Task: estimate the DD-r2SCANH result for As2 Ge1 Rb2 (Ibam, orthorhombic).
Answer: calculated widest DOS gap near the Fermi level E_F 2.051 eV and calculated energy separation between the highest filled and lowest empty states 2.051 eV

Task: estimate the SCAN result for a neutral native carbon interstitial in B2 C1 Pt2 Y1 (I4/mmm, tetragonal) (30-site supercell).
Answer: density of states within about 0.4 eV of the Fermi energy 0.239 states/eV per atom

Q: What does HSE06+D3(BJ) give for Hf2ZrNbS8 (Pm) (remark: doubtful: it includes the strain energy of another functional's geometry)?
A: The formation energy from the elements is -1.66 eV atom⁻¹.

Q: What does DFT-r2SCAN give for a phosphorus atom occupying an indium lattice site in Ge2 In2 O7 (Fd-3m, cubic) (sublattice concentration 1/8)?
A: The substitution energy E_sub is 2.62 eV.